Relaxed structures from a DFT study of the reaction SiHCl3* → SiHCl2* + Cl* on Si-terminated IrSi(011) (axes b < a < c) precovered with 2.5 CH2CHCH2 per nm²

They can include metastable forms and reference structures, such as a clean host or a free molecule. Learned potentials proposed many of the starting structures, and made any amorphous part.

A slab (C12H20Ir48Si48), relaxed in rev-vdW-DF2 with the first 48 atoms held:
128
Lattice="13.176 0 0 -5.5698 11.9409 0 0 0 25" pbc="T T F"
Si 6.923 2.416 6
Si -0.296 2.818 6
Si 2.237 5.401 6
Si 8.194 5.803 6
Si -2.449 8.386 6
Si 3.507 8.788 6
Si 6.04 11.371 6
Si -1.179 11.774 6
Ir 0.398 0.6 6.788
Ir 4.62 2.107 6.788
Ir 8.888 3.585 6.788
Ir -0.066 5.092 6.788
Ir 4.201 6.571 6.788
Ir 8.423 8.078 6.788
Ir -0.485 9.556 6.788
Ir 3.737 11.063 6.788
Ir 6.696 0.194 7.05
Ir 10.963 1.672 7.05
Ir 2.009 3.179 7.05
Ir 6.277 4.657 7.05
Ir -2.677 6.164 7.05
Ir 1.59 7.643 7.05
Ir 5.812 9.15 7.05
Ir -3.096 10.628 7.05
Si 2.703 0.961 7.837
Si 8.66 1.364 7.837
Si 11.193 3.947 7.837
Si 3.973 4.349 7.837
Si 6.506 6.932 7.837
Si -0.713 7.334 7.837
Si 1.82 9.917 7.837
Si 7.777 10.319 7.837
Si 12.434 0.724 8.916
Si 5.215 1.126 8.916
Si 7.747 3.709 8.916
Si 0.528 4.111 8.916
Si 3.061 6.694 8.916
Si 9.018 7.096 8.916
Si -1.625 9.68 8.916
Si 4.331 10.082 8.916
Ir 10.131 0.415 9.704
Ir 1.222 1.894 9.704
Ir 5.444 3.401 9.704
Ir 9.712 4.879 9.704
Ir 0.758 6.386 9.704
Ir 5.025 7.864 9.704
Ir -3.929 9.371 9.704
Ir 0.339 10.849 9.704
Ir 7.507 1.5 9.925
Ir 11.797 2.95 9.872
Ir 2.818 4.481 9.875
Ir 7.108 5.95 9.927
Ir -1.86 7.454 9.887
Ir 2.423 8.932 9.892
Ir 6.621 10.454 9.882
Ir -2.259 11.92 9.924
Si 3.491 2.287 10.67
Si 9.526 2.638 10.671
Si 4.819 5.618 10.706
Si 7.289 8.26 10.676
Si 0.117 8.612 10.68
Si 2.611 11.229 10.696
Si -4.555 11.6 10.698
Si -1.149 5.188 10.794
Si 0.055 2.111 11.907
Si 6.031 2.459 11.889
Si 8.572 5.032 11.876
Si 1.347 5.361 11.886
Si 3.882 7.993 11.903
Si -3.332 8.418 11.892
Si -0.774 10.994 11.883
Si 5.162 11.401 11.895
Ir 10.921 1.797 12.487
Ir 2.123 3.171 12.485
Ir -2.575 6.18 12.486
Ir 1.539 7.72 12.47
Ir 5.901 9.167 12.492
Ir 6.78 0.235 12.577
Ir 4.12 1.247 12.644
Ir 8.31 2.771 12.638
Ir 6.266 4.747 12.583
Ir 7.917 7.221 12.642
Ir -3.11 10.722 12.567
Ir 3.618 5.754 12.676
Ir -1.057 8.769 12.7
Ir 3.245 10.201 12.669
Ir 7.421 11.758 12.665
Ir -0.55 4.276 13.062
Si -0.363 6.597 13.389
Si 9.063 0.56 13.545
Si 1.787 0.984 13.535
Si 5.588 6.963 13.545
Si 8.084 9.522 13.537
Si 0.96 9.89 13.54
Si 4.296 3.535 13.568
Si 10.209 3.955 13.579
C 6.842 0.165 14.828
C 6.205 4.786 14.825
C -3.183 10.74 14.811
H -0.509 2.211 15.036
H 6.085 0.91 15.099
C -0.217 3.261 15.119
H 7.217 4.457 15.095
H -2.177 10.399 15.082
C -4.26 9.735 15.23
C 2.134 0.249 15.258
C 8.252 0.584 15.269
C 5.132 3.779 15.258
C 5.943 6.236 15.267
C 0.864 10.692 15.254
H 0.829 3.457 15.361
C -1.18 4.224 15.421
C 10.517 3.974 15.466
H -3.817 8.77 15.523
H 5.581 2.832 15.599
H -0.169 10.662 15.635
H 3.041 0.707 15.689
H 8.263 1.613 15.668
H 6.845 6.703 15.696
H -0.833 5.191 15.795
H 10.269 2.997 15.907
H 1.312 0.339 15.987
H 9.974 4.77 15.993
H 5.117 6.327 15.989
H 8.264 10.092 16.044
H 1.529 10.248 16.012
H 3.124 11.847 16.017
H 4.471 4.155 16.056
